Computed values

M'-yttrium orthotantalate [No. 13], under 10 GPa by DFT (PBE) -> hole mass (harmonic mean over directions) 1.866 m_e
half-Heusler ScPdSb [F-43m] by DFT (r2SCAN) -> hole mass (harmonic mean over directions) 0.266 m_e, shear modulus (Hill average) 50.95 GPa, Young's modulus (Hill average) 132.2 GPa, elastic constant C11 161.3 GPa, elastic constant C12 82.70 GPa
Cd3SeTe2 [No. 8], uniaxial strain ε = +1% along [001] by DFT (PBE) -> hole mass (harmonic mean over directions) 0.147 m_e
cesium magnesium triiodide [No. 194], in the unit cell of CsMnI3 by r²SCAN+rVV10 -> hole mass (harmonic mean over directions) 0.955 m_e
gallium(III) nitride by DFT-LDA -> hole mass (harmonic mean over directions) 0.419 m_e [experiment: hole mass 0.8 m_e (wurtzite)]
HgP4 [No. 92] by DFT-LDA (remark: doubtful) -> hole mass (harmonic mean over directions) 1.052 m_e
brownmillerite Sr2In2O5, +1.6% strain along [100], no Poisson relaxation by DFT (PBEsol) (remark: doubtful) -> hole mass (harmonic mean over directions) 0.741 m_e
BaCaTi2O6 [P4/mmm], +1% uniaxial strain along [001] by DFT (PBE) (remark: doubtful) -> hole mass (harmonic mean over directions) 1.229 m_e
39R-carborundum, ε_biax = +4.5% in the (0001) plane, all other strains zero by DFT (PBEsol) -> hole mass (harmonic mean over directions) 0.505 m_e, energy relative to the unstrained cell 71.31 meV/atom, mean in-plane stress, positive in tension 22.27 GPa [experiment: unstrained SiC (phase not stated): hole mass 1 m_e]
cadmium metastannate [No. 155] by r²SCAN+rVV10 (remark: doubtful) -> hole mass (harmonic mean over directions) 1.649 m_e
GaLuO3 [No. 148] by DFT (PBE) (remark: doubtful) -> hole mass (harmonic mean over directions) 1.657 m_e
BAl5P6 [No. 8] by DFT (PBE) -> hole mass (harmonic mean over directions) 0.411 m_e
InGaSe2, 2D sheet by DFT-LDA (remark: doubtful) -> hole mass (harmonic mean over directions) 0.316 m_e
rubidium tin tribromide [No. 221], +1% equibiaxial strain in (111) by DFT (PBE) -> hole mass (harmonic mean over directions) 0.067 m_e, energy relative to the unstrained cell 0.457 meV/atom, mean in-plane stress, positive in tension 0.191 GPa
Pb4SSeTe2 [No. 6] by rev-vdW-DF2 (remark: doubtful) -> hole mass (harmonic mean over directions) 0.188 m_e
VCoSi [No. 216] by DFT-LDA -> hole mass (harmonic mean over directions) 0.644 m_e, shear modulus (Hill average) 113.5 GPa, Young's modulus (Hill average) 290.3 GPa, elastic constant C11 370.5 GPa, elastic constant C12 143.0 GPa